monoclinic hafnium dioxide, substitutional Lu impurity at the Hf site paired with a substitutional Lu impurity at the Hf site | DFT-HSE06 (remark: the host may rearrange around Lu_Hf–Lu_Hf(0)) | metastable transition level above valence band (0/-1) 1.48 eV | metastable transition level below conduction band (0/-1) 4.20 eV